With HSE, we obtain for CsNa2CuO2 [Fmmm] a median energy of optical excitations of 7.710 eV. With GGA-PBEsol, we obtain for Cd1 Mg4 O6 Zn1 [Pm] (remark: doubtful) a direction-averaged hole mass m_h (harmonic mean) of 1.237 m_0.